Computed values

Within r²SCAN, the (100) surface of tetragonal YCo2P2 [P4/nmm, No. 129] (7.7 Å thick layer) is found to have a density of states within about 0.2 eV of the Fermi level of 0.499 states/eV per atom and a spin polarisation near the Fermi level of -10.42 %.
Within r²SCAN, the (110) surface of tetragonal YAg8 [I4/mmm, No. 139] (6.2 Å thick layer) is found to have a density of states within about 0.2 eV of the Fermi level of 0.369 states/eV per atom.
The (110) surface of tetragonal Ti2TaMo3 [P4mm, No. 99] (8.9 Å thick layer) was studied in r²SCAN, where its density of states within about 0.2 eV of the Fermi level equals 0.933 states/eV per atom.
The (11-20) surface of trigonal PdAuCuSn2 [P3m1, No. 156] (8.8 Å thick layer) was studied in r2SCAN+SOC, where its density of states within about 0.2 eV of the Fermi level equals 0.366 states/eV per atom.
Within GGA-PBEsol, orthorhombic Ge2Si2C [Imm2, No. 44] is found to have a density of states within about 0.2 eV of the Fermi level of 0.127 states/eV per atom, a shear modulus (Hill average) of 64.16 GPa, a Young's modulus (Hill average) of 160.1 GPa, a Poisson's ratio (Hill average) of 0.248, a Vickers hardness (empirical estimate) of 9.688 GPa and a longitudinal speed of sound in a polycrystal of 6.744 km/s.
The (001) surface of orthorhombic TiIrGe [Pnma, No. 62] (7.3 Å thick layer) was studied in mBEEF, where its density of states within about 0.2 eV of the Fermi level equals 0.682 states/eV per atom.
Within r²SCAN, the (10-10) surface of rhombohedral MgScPd4Ga2 [R-3m, No. 166] (6.4 Å thick layer) is found to have a density of states within about 0.2 eV of the Fermi level of 0.474 states/eV per atom.
Within v2-sregTM, the (100) surface of CeIrGe3 [I4mm] (4.4 Å film) is found to have a density of states within about 0.2 eV of the Fermi level of 0.910 states/eV per atom, a spin polarisation near the Fermi level of 32.97 % and a largest spin moment on one atom of 0.808 μB.